DFT results

formula & space group & case & method & result \\
\hline
monoclinic ordered W0.5Mo0.5Te0.5Se1.5 & Cm, no. 8 & neutral Te antisite on the Mo site (Te_Mo) (next to 5 Se and 1 Te), supercell size: 24 atoms, reference: pure elements & rVV10 & E_f 4.66 eV \\
trigonal Ir2AlSi2 & P-3m1, no. 164 & (10-10)-oriented surface, 10.7 Å thick layer & PBEsol & average nearest-neighbor distance ⟨dNN⟩ 2.382 Å; separation of the film's two opposite outermost atomic planes 9.256 Å; shortest interatomic distance 2.361 Å \\
triclinic ordered Mg0.3Cd0.5Zn0.2S0.6Se0.4 & P1, no. 1 & - & r2SCAN & crystal density 4.310 g/cm3; average nearest-neighbor distance ⟨dNN⟩ 2.458 Å; lattice parameter a 7.080 Å; lattice parameter b 7.083 Å; cell parameter along the c axis 10.96 Å; average distance between Cd and its 4 nearest neighbours 2.598 Å \\
orthorhombic ordered In0.875Ga0.125As & Pmm2, no. 25 & N substitutional on As (N_As) (site 5 of 6), 1 out of 16 & r2SCAN & lattice parameter a 4.236 Å; lattice parameter b 8.506 Å; cell parameter along the c axis 11.88 Å; average distance from the dopant site to its 4 nearest neighbors 2.186 Å; per-atom volume change ΔV/V0 -3.568 % \\